compound & case & theory & remark & ¹⁷O quadrupole coupling constant (C_Q) [MHz] \\
\hline
reduced-density amorphous InGaZnO$_{4}$ (ρ = 5.53 g cm⁻³) & O atom (bonded to 3 Ga at 1.89 to 1.92 Å), defect-free, quenched sample 4 & HSE06 on r²SCAN geometries & such values missed their lab check; a learned potential made the glass & 5.55 \\